compound & space group & system & method & energy difference ΔE with respect to the unstrained lattice [meV/atom] & average in-plane stress (tensile positive) [GPa] \\
\hline
InGaAl3P5 & R3m & +2.4% biaxial strain in the (0001) plane & GFN1-xTB (tight binding) & 10.79 & 3.091 \\